AlNi2Mo (P4/mmm) (+1.5% shear strain between [110] and [001]) was studied in r²SCAN, where its average distance from each atom to its closest neighbor equals 2.487 angstrom, its min. Ni–1NN distance equals 2.438 angstrom and its longest Ni–X distance (X = first-shell neighbor) equals 2.675 angstrom.

SnCuNb (P63/mmc) was studied in r2SCAN-L, where its volume equals 17 Å3/atom.

Within HSEsol, SnGdN (P4/nmm) is found to have a magnetic moment per atom of 2.2 Bohr magnetons per atom.

Within GGA-PBEsol, Al2RuTi (F-43m) (at 12 GPa) is found to have a theoretical direct gap E_g,dir of 0.599 eV.

Within GGA-PBEsol, BaPtZn (P63/mmc) (+2% uniaxial strain along [11-20], other dimensions held) is found to have a density of electronic states g(E) within roughly 0.2 eV on either side of the Fermi level of 0.450 states/eV per atom, an elastic strain energy of 2.962 meV atom⁻¹ and a σ_uniaxial (tensile > 0) of 1.912 GPa.

CaCsBN2 (I-4m2) was studied in PET-MAD-S 1.6 (machine-learned potential), where its lowest optical phonon frequency at Γ (imaginary shown as negative) equals -213.2 cm-1.

Within PET-OMat-S (machine-learned potential), Be2Zn3CdSe2Te4 (C2) (+1% uniaxial strain along [100]) is found to have an elastic strain energy of 0.360 meV atom⁻¹ and a σ_uniaxial (tensile > 0) of 0.451 GPa.

GaBNSb (P3m1) (+3.6% biaxial strain in the (0001) plane) was studied in GGA-PBEsol, where its basal-plane ρ_e-ph at 300 K equals 46.99 μΩ cm, its c-axis electron-phonon resistivity at 300 K equals 125.4 μΩ cm, its λ equals 0.405 and its electron mean free path at 300 K equals 7.062 nm.

Within rVV10, FeCoO3 (R3c) (remark: doubtful: it includes the strain energy of another functional's geometry) is found to have a formation energy of -1.3 eV per atom.

Ga2Sc3N5 (C2/m) was studied in GGA-PBEsol, where its electron effective mass equals 0.40 m₀.

TaZrSi (I4/mmm) was studied in PET-MAD-S 1.6 (machine-learned potential), where its single-crystal elastic constant C11 equals 163.8 GPa, its single-crystal elastic constant C12 equals 169.1 GPa, its single-crystal elastic constant C13 equals 72.91 GPa, its single-crystal elastic constant C33 equals 298.6 GPa and its single-crystal elastic constant C44 equals 80.62 GPa.

CaMnSe2O8 (C2/m) (on the lattice of CaMnS2O8) was studied in r²SCAN, where its theoretical bandgap energy equals 2.0 eV.

Within r²SCAN, SnPt2Mg4Ge (P-6m2) is found to have a volume of 19 Å3/atom.

Within HSE06, ZnMn3S2Te2 (R3m) (remark: not the ground state) is found to have a formation energy of -0.9 eV per atom.

Within r²SCAN, MgCdZn3S5 (R3m) (+1% biaxial strain in the (0001) plane) is found to have an a of 3.943 angstrom, a c-axis length of 48.00 angstrom, a D_calc of 3.800 g/cm³, an average distance from each atom to its closest neighbor of 2.376 angstrom, a min. Zn–1NN distance of 2.333 angstrom and a longest Zn–X distance (X = first-shell neighbor) of 2.388 angstrom.

Al2CuSc (P4/mmm) was studied in HSE06, where its single-crystal elastic constant C13 equals 60.98 GPa, its single-crystal elastic constant C33 equals 146.0 GPa, its single-crystal elastic constant C44 equals 82.96 GPa, its Poisson's ratio ν_H in the Hill approximation equals 0.216, its longitudinal wave velocity of the polycrystalline aggregate equals 6.551 km/s and its isotropic aggregate V_S equals 3.942 km/s.